First-principles data

ωB97X-D3(BJ) run on product complex of the gas-phase ligand exchange Sc(MeCp)3 + AlCl3 → Sc(MeCp)2Cl + Al(MeCp)Cl2, multiplicity: singlet finished: distance between the Sc and C atoms whose bond is broken in the reaction = 4.70 Å, bond order (Mayer) of the Sc–C bond broken on going from reactants to products = 0.00, distance between the Al and Cl atoms whose bond is broken in the reaction = 2.29 Å, bond order (Mayer) of the Al–Cl bond broken on going from reactants to products = 0.63, scandium–chlorine distance for the bond that the reaction forms = 2.57 Å, Mayer bond order (MBO) of the Sc–Cl bond created during the reaction = 0.57